{"compound": "SmIrSb", "space_group": "Pnma, #62", "method": "r²SCAN+rVV10", "formation enthalpy [eV atom⁻¹]": -1.01}
{"compound": "Sr4IrO6", "space_group": "R-3c, #167", "method": "r2SCAN", "formation enthalpy [eV atom⁻¹]": -2.50}
{"compound": "Hf3AlN", "space_group": "Cmcm, #63", "method": "r2SCAN", "formation enthalpy [eV atom⁻¹]": -1.05}
{"compound": "hafnium tungstate", "space_group": "C2/c, #15", "method": "r²SCAN+rVV10", "formation enthalpy [eV atom⁻¹]": -2.72}